- Cs8SeSTe2 in P2/m: r2SCAN+rVV10 (remark: doubtful) directionally averaged hole effective mass (harmonic mean) 2.264 mₑ
- FePt4Ni4 in I4/mmm, -2.4% uniaxial strain along [100], other dimensions held: vdW-DF2 electronic DOS in a window of about ±0.2 eV centered on the Fermi energy 0.974 states/eV per atom, degree of spin polarisation around E_F -18.11 %, maximum atom-resolved spin moment 2.815 μB
- NaLi3O4 in P-1, P-1 order with 44% unlike pairs: DFT-LDA (remark: doubtful: it includes the strain energy of another functional's geometry) ΔE relative to the Cm configuration -22.06 meV atom⁻¹
- MgGe2 in R-3m: hybrid DFT (HSE06) electronic DOS in a window of about ±0.2 eV centered on the Fermi energy 0.222 states/eV per atom, mean Fermi speed 8.406 10⁵ m/s
- Au2CuSb in P4/mmm: hybrid DFT (HSE06) (remark: doubtful: it includes the strain energy of another functional's geometry) formation enthalpy 0.07 eV/atom
- CsMnBr3 in P63/mmc, +2% biaxial strain in the (0001) plane: DFT (PBEsol) (remark: not the ground state) electron effective mass m* 1.40 mₑ
- C7H9NO2S in P1, at 3 GPa: rVV10 (remark: doubtful: the cell isn't fully relaxed) electron effective mass m* 1.73 mₑ
- EuTaS4 in C2/c: DFT (PBEsol) formation enthalpy -1.25 eV/atom
- SrCa3Po4 in Pm-3m: hybrid DFT (HSE06) lattice parameter along the a axis 6.630 angstrom, theoretical density 5.946 g cm⁻³, average nearest-neighbor distance 3.315 angstrom, shortest Po–X distance (X in the first shell) 3.315 angstrom, longest Po bond length in the first coordination shell 3.315 angstrom
- YCuF6 in R-3: SevenNet-l3i5 (machine-learned potential) shear modulus (VRH average) 19.30 GPa, polycrystalline Young's modulus (Hill) 37.05 GPa, second-order elastic constant C11 33.19 GPa, second-order elastic constant C12 -17.06 GPa, second-order elastic constant C13 11.92 GPa, second-order elastic constant C33 56.64 GPa
- AgCuHgGeSe4 in Ama2, +1.2% uniaxial strain along [100]: CHGNet 0.3.0 (machine-learned potential) atomic volume 25.8 Å³ per atom
- CoCu5Pd3 in Imm2: DFT (PBEsol) lattice parameter along the a axis 3.536 angstrom, length of lattice vector b 8.030 angstrom, c-axis length 7.895 angstrom, theoretical density 10.31 g cm⁻³, average nearest-neighbor distance 2.553 angstrom, shortest Pd–X distance (X in the first shell) 2.569 angstrom
- La2NiSe4 in Fmmm: r2SCAN0 maximum atom-resolved spin moment 1.435 μB
- MgSbTe2Cl in C2/m: hybrid DFT (HSE06) computed smallest direct gap 1.874 eV
- ZnInPO in Pmc21: DFT (PBEsol) atomic volume 17.6 Å³ per atom
- Al5Ga3Sb4As4 in Cm: TASK directionally averaged hole effective mass (harmonic mean) 0.223 mₑ